DFT results

r²SCAN predicts that orthorhombic NbSnBi (Fddd, orthorhombic) has an imaginary part of the dielectric constant due to interband transitions at 3 eV of 23 and an imaginary part of the dielectric constant due to interband transitions at 5 eV of 12. r²SCAN gives tetragonal LaRh₂Al₂ (I4/mmm, tetragonal) an imaginary part of the dielectric constant due to interband transitions at 3 eV of 14 and an imaginary part of the dielectric constant due to interband transitions at 5 eV of 5.6. r²SCAN gives La2Rh3AgSn4 (P-4m2) an imaginary part of the dielectric constant due to interband transitions at 0.5 eV of 85, an imaginary part of the dielectric constant due to interband transitions at 0.75 eV of 43, an imaginary part of the dielectric constant due to interband transitions at 1 eV of 28, an imaginary part of the dielectric constant due to interband transitions at 1.25 eV of 17, an imaginary part of the dielectric constant due to interband transitions at 1.5 eV of 13 and an imaginary part of the dielectric constant due to interband transitions at 2 eV of 12. r²SCAN gives hexagonal Nb₄GeC₂As (P-6m2, hexagonal) an imaginary part of the dielectric constant due to interband transitions at 0.5 eV of 43, an imaginary part of the dielectric constant due to interband transitions at 0.75 eV of 29, an imaginary part of the dielectric constant due to interband transitions at 1 eV of 37, an imaginary part of the dielectric constant due to interband transitions at 1.25 eV of 36, an imaginary part of the dielectric constant due to interband transitions at 1.5 eV of 32 and an imaginary part of the dielectric constant due to interband transitions at 2 eV of 18. r²SCAN+rVV10 predicts that trigonal LaMg₂Bi₂ (P-3m1, trigonal) has an imaginary part of the dielectric constant due to interband transitions at 0.5 eV of 5.2, an imaginary part of the dielectric constant due to interband transitions at 0.75 eV of 11, an imaginary part of the dielectric constant due to interband transitions at 1 eV of 6.9, an imaginary part of the dielectric constant due to interband transitions at 1.25 eV of 3.8, an imaginary part of the dielectric constant due to interband transitions at 1.5 eV of 4.6 and an imaginary part of the dielectric constant due to interband transitions at 2 eV of 11. r²SCAN gives Mg3Ga2Al3 (P63/mmc) an imaginary part of the dielectric constant due to interband transitions at 0.5 eV of 103, an imaginary part of the dielectric constant due to interband transitions at 0.75 eV of 119, an imaginary part of the dielectric constant due to interband transitions at 1 eV of 97, an imaginary part of the dielectric constant due to interband transitions at 1.25 eV of 88, an imaginary part of the dielectric constant due to interband transitions at 1.5 eV of 59 and an imaginary part of the dielectric constant due to interband transitions at 2 eV of 36. r²SCAN predicts that CaCo2Ga2B (P4/mmm) has an imaginary part of the dielectric constant due to interband transitions at 0.5 eV of 36, an imaginary part of the dielectric constant due to interband transitions at 0.75 eV of 35, an imaginary part of the dielectric constant due to interband transitions at 1 eV of 35, an imaginary part of the dielectric constant due to interband transitions at 1.25 eV of 19, an imaginary part of the dielectric constant due to interband transitions at 1.5 eV of 14 and an imaginary part of the dielectric constant due to interband transitions at 2 eV of 11. r²SCAN+rVV10 predicts that tetragonal Sc₅Bi₄Te (I4/m, tetragonal) has an imaginary part of the dielectric constant due to interband transitions at 0.5 eV of 6.3, an imaginary part of the dielectric constant due to interband transitions at 0.75 eV of 9.2, an imaginary part of the dielectric constant due to interband transitions at 1 eV of 11, an imaginary part of the dielectric constant due to interband transitions at 1.25 eV of 12, an imaginary part of the dielectric constant due to interband transitions at 1.5 eV of 13 and an imaginary part of the dielectric constant due to interband transitions at 2 eV of 15. r²SCAN gives monoclinic RhSbTe (P2₁/c, monoclinic) an imaginary part of the dielectric constant due to interband transitions at 0.5 eV of 2.5, an imaginary part of the dielectric constant due to interband transitions at 0.75 eV of 3.7, an imaginary part of the dielectric constant due to interband transitions at 1 eV of 4.1, an imaginary part of the dielectric constant due to interband transitions at 1.25 eV of 9.1, an imaginary part of the dielectric constant due to interband transitions at 1.5 eV of 17 and an imaginary part of the dielectric constant due to interband transitions at 2 eV of 24. r²SCAN gives TiPtCuAu (I-4m2) an imaginary part of the dielectric constant due to interband transitions at 0.5 eV of 59, an imaginary part of the dielectric constant due to interband transitions at 0.75 eV of 42, an imaginary part of the dielectric constant due to interband transitions at 1 eV of 28, an imaginary part of the dielectric constant due to interband transitions at 1.25 eV of 24, an imaginary part of the dielectric constant due to interband transitions at 1.5 eV of 27 and an imaginary part of the dielectric constant due to interband transitions at 2 eV of 27. r²SCAN gives rhombohedral Sc₄Cu₂AgGa (R-3m, rhombohedral) an imaginary part of the dielectric constant due to interband transitions at 0.5 eV of 36, an imaginary part of the dielectric constant due to interband transitions at 0.75 eV of 14, an imaginary part of the dielectric constant due to interband transitions at 1 eV of 9.9, an imaginary part of the dielectric constant due to interband transitions at 1.25 eV of 10, an imaginary part of the dielectric constant due to interband transitions at 1.5 eV of 11 and an imaginary part of the dielectric constant due to interband transitions at 2 eV of 11. r²SCAN gives hexagonal TaPt₃ (P6₃/mmc, hexagonal) an imaginary part of the dielectric constant due to interband transitions at 3 eV of 29 and an imaginary part of the dielectric constant due to interband transitions at 5 eV of 11. r²SCAN gives tetragonal YMg₁₁ (I4₁/amd, tetragonal) an imaginary part of the dielectric constant due to interband transitions at 0.5 eV of 123, an imaginary part of the dielectric constant due to interband transitions at 0.75 eV of 87, an imaginary part of the dielectric constant due to interband transitions at 1 eV of 84, an imaginary part of the dielectric constant due to interband transitions at 1.25 eV of 62, an imaginary part of the dielectric constant due to interband transitions at 1.5 eV of 42 and an imaginary part of the dielectric constant due to interband transitions at 2 eV of 19. r²SCAN predicts that hexagonal Zr₃Ti₃Ge₂Si (P-62m, hexagonal) has an imaginary part of the dielectric constant due to interband transitions at 3 eV of 17 and an imaginary part of the dielectric constant due to interband transitions at 5 eV of 8.9. r²SCAN gives tetragonal CrMnAs (P4/nmm, tetragonal) an imaginary part of the dielectric constant due to interband transitions at 3 eV of 12 and an imaginary part of the dielectric constant due to interband transitions at 5 eV of 9.5. r²SCAN predicts that trigonal Ti₈C₃N₃S₂ (P-3m1, trigonal) has an imaginary part of the dielectric constant due to interband transitions at 0.5 eV of 71, an imaginary part of the dielectric constant due to interband transitions at 0.75 eV of 52, an imaginary part of the dielectric constant due to interband transitions at 1 eV of 52, an imaginary part of the dielectric constant due to interband transitions at 1.25 eV of 36, an imaginary part of the dielectric constant due to interband transitions at 1.5 eV of 27 and an imaginary part of the dielectric constant due to interband transitions at 2 eV of 14.